Calculated properties

formula & case & theory & remark & result \\
\hline
gaseous TaCl(OEt) & name: chloro(ethoxo)tantalum & PBE0-D3(BJ)//ωB97X-D3(BJ) & not checked against measurements; a ground state's spin is unsure & ionisation energy (vertical) 7.24 eV; IE_ad 6.96 eV; VEA 0.75 eV; EA_adiab 0.81 eV; vertical detachment energy of the anion 0.94 eV \\
gaseous LuS & name: lutetium monosulfide & ωB97M-V//ωB97X-D3(BJ) & not checked against measurements & ionisation energy (vertical) 6.89 eV; IE_ad 6.87 eV; VEA 1.92 eV; EA_adiab 2.00 eV; vertical detachment energy of the anion 2.02 eV \\
gaseous IF3 & name: iodine trifluoride & r2SCAN-D4//ωB97X-D3(BJ) & not checked against measurements & ionisation energy (vertical) 10.88 eV; IE_ad 10.84 eV; VEA 1.34 eV; EA_adiab 2.78 eV; vertical detachment energy of the anion 3.80 eV \\
gaseous SiHBrI & name: bromoiodosilyl radical & r2SCAN-D4//ωB97X-D3(BJ) & not checked against measurements & ionisation energy (vertical) 8.42 eV; VEA 1.59 eV; EA_adiab 2.48 eV; vertical detachment energy of the anion 3.03 eV \\
gaseous SiFClBrI & name: bromochlorofluoroiodosilane & B2GP-PLYP-D3(BJ)//ωB97X-D3(BJ) & - & ionisation energy (vertical) 10.19 eV; IE_ad 9.91 eV \\
gaseous RuF3Cl & name: chlorotrifluororuthenium & PBE0-D3(BJ)//ωB97X-D3(BJ) & not checked against measurements; a ground state's spin is unsure & ionisation energy (vertical) 11.79 eV; IE_ad 10.83 eV; VEA 3.90 eV; EA_adiab 4.34 eV \\
gaseous ReO2(NH2) & name: amidodioxorhenium & CCSD(T)//ωB97X-D3(BJ) & not checked against measurements & ionisation energy (vertical) 8.99 eV; IE_ad 8.95 eV; VEA 0.72 eV; EA_adiab 1.52 eV; vertical detachment energy of the anion 2.26 eV \\
gaseous MoCl3(NCMe)2 & name: bis(acetonitrile)trichloromolybdenum & B2GP-PLYP-D3(BJ)//ωB97X-D3(BJ) & not checked against measurements & ionisation energy (vertical) 6.47 eV; IE_ad 5.91 eV; VEA 0.76 eV; adiabatic EA with the anion optimized to a complex of weakly interacting fragments 1.63 eV; VDE of the anionic complex of weakly interacting fragments 3.02 eV \\
gaseous Mg(vinyl)Cl & name: chloro(vinyl)magnesium & PBE0-D3(BJ)//ωB97X-D3(BJ) & not checked against measurements & ionisation energy (vertical) 9.76 eV; IE_ad 8.88 eV; EA_adiab 0.73 eV; vertical detachment energy of the anion 1.39 eV \\
gaseous AlCl2(NHtBu) & name: (tert-butylamido)dichloroaluminium & B2GP-PLYP-D3(BJ)//ωB97X-D3(BJ) & - & ionisation energy (vertical) 9.24 eV \\
gaseous B(O)H & name: hydridooxoboron & PBE0-D3(BJ)//ωB97X-D3(BJ) & not checked against measurements & ionisation energy (vertical) 13.47 eV; IE_ad 13.08 eV \\
gaseous MoCp(CO)2 & name: dicarbonyl(cyclopentadienyl)molybdenum & r2SCAN-D4//ωB97X-D3(BJ) & - & ionisation energy (vertical) 7.20 eV \\
gaseous ZnFCl & name: chlorofluorozinc & PBE0-D3(BJ)//ωB97X-D3(BJ) & - & ionisation energy (vertical) 11.99 eV \\
gaseous Si2H4 & name: disilene & ωB97M-V//ωB97X-D3(BJ) & - & ionisation energy (vertical) 7.96 eV; IE_ad 7.83 eV; EA_adiab 1.19 eV \\
gaseous SnCl2(C2H4) & name: dichloro(ethylene)tin & CCSD(T)//ωB97X-D3(BJ) & not checked against measurements & ionisation energy (vertical) 9.58 eV; IE_ad 9.04 eV; VEA 0.60 eV; adiabatic EA with the anion optimized to a complex of weakly interacting fragments 1.44 eV; VDE of the anionic complex of weakly interacting fragments 1.84 eV \\
gaseous IrCp(py) & name: (cyclopentadienyl)(pyridine)iridium & PBE0-D3(BJ)//ωB97X-D3(BJ) & not checked against measurements & ionisation energy (vertical) 7.33 eV; adiabatic IE with rearrangement upon ionization 6.67 eV \\